1. tetragonal KFeBr4 (I4_1/a): r2SCAN+rVV10 calculated smallest direct band-gap energy E_g,dir 1.82 eV
2. YbFeB4 (Cmmm): DFT-r2SCAN maximum local magnetic moment 1.36 μ_B, saturation magnetization 0.00 T, magnitude of the spin polarization at the Fermi level 0.0 %, E(lowest non-FM order) − E(FM) -31 meV per magnetic atom